- Sr₃Co₂O₄Cl₂ [No. 139], (101) slab, d_slab = 7.6 Å: DFT-r2SCAN (remark: doubtful) spin polarization P close to the Fermi level -12.92 %
- NiAl₂O₄ [No. 141]: DFT-r2SCAN spin polarization P close to the Fermi level -100 %
- La2GaAl7 [P4mm], Ce substituting for La (next to 12 Al and 4 Ga), 1 in 8: DFT-PBEsol spin polarization P close to the Fermi level 17.09 %
- trigonal GdH₃, neutral V_Gd center, 24-atom supercell: DFT-r2SCAN (remark: doubtful) spin polarization P close to the Fermi level 21.31 %
- orthorhombic LaTiO₃ [No. 62], Mn_Ti center, 1 out of 8: vdW-DF-C09 spin polarization P close to the Fermi level -17.59 %, total spin moment per cell 2.788 μ_B, maximum spin magnetic moment on a single atom 4.192 μ_B
- HfTiAu₁₀Zn₈ [No. 139]: DFT-PBEsol spin polarization P close to the Fermi level 4.56 %
- RhCoPt₂ [No. 166], (112̄0) slab, d_slab = 4.0 Å: HSEsol (remark: doubtful: the cells may be in different spin or electronic states, so their differences needn't come from the stated change) spin polarization P close to the Fermi level -24.07 %
- Ba₃Hf₂VO₉ [No. 164], neutral Vac_Hf center, 30-atom supercell: DFT-r2SCAN spin polarization P close to the Fermi level -30.44 %
- PtNi₁₂Sb₃ [No. 123], Co_Ni center (site 5 of 5), x_Co = 8.33%: DFT-HSE06 spin polarization P close to the Fermi level -18.72 %, total spin moment per cell 8.513 μ_B, maximum spin magnetic moment on a single atom 1.805 μ_B
- V₂Pt₂SSe₇ [No. 6], Te_Se center (site 2 of 7), 1 out of 14: r2SCAN+D3(BJ) spin polarization P close to the Fermi level 50.86 %, total spin moment per cell 3.991 μ_B, maximum spin magnetic moment on a single atom 1.295 μ_B
- Ba₂Ir₃O₉ [No. 197], Co_Ir center, 1 out of 6: DFT-HSE06 spin polarization P close to the Fermi level -87.79 %, total spin moment per cell 2 μ_B, maximum spin magnetic moment on a single atom 0.921 μ_B
- Ba₂IrCuO₆ [No. 225], Ni_Cu center, 1 out of 4: DFT-r2SCAN spin polarization P close to the Fermi level 2.10 %